Simulation summary

[r2SCAN] CuFe4Ni3 (#65): Ni3Cu5–Ni3Fe5 mixing energy (Cmmm endmembers as reference) = -26.77 meV per atom, Poisson's ratio (Hill) = 0.304, longitudinal sound velocity vl (polycrystalline) = 6.004 km s⁻¹, transverse wave speed cT in a polycrystalline solid = 3.188 km s⁻¹, elastic Debye temperature θD = 472.8 K